crystal, case, theory, remark, quadrupole coupling C_Q of ¹⁷O [MHz]
InGaZnO₄ in a low-density amorphous state at 5.24 g/cm³, "O atom (bonded to 2 Ga and 1 Zn; 3.61 Å from the defect) at an O vacancy (charge +2; the missing O was bonded to 1 In, 2 Ga and 1 Zn; nearest metals Ga at 1.9 Å, Ga at 2.0 Å, Zn at 2.1 Å, In at 2.5 Å and Zn at 3.7 Å)", LAK on r2SCAN geometries, such values missed their lab check; a learned potential made the glass; includes a lasting rearrangement of the glass, 3.74